Computed values

| crystal | symmetry | system | method | remark | E_form [eV] |
|---|---|---|---|---|---|
| monoclinic ordered W0.25Mo0.75P1.5As0.5 | Cm | neutral As on the Mo site (AsMo) (site 3 of 3), 36-atom supercell, referenced to the pure elements | MACE-MPA-0 (machine-learned potential) | - | 3.58 |
| tetragonal InAgAuPd | P42/mmc | neutral Au on the In site (AuIn), 32-atom supercell, referenced to the pure elements | HSE06 hybrid DFT | doubtful: it includes the strain energy of another functional's geometry | 0.57 |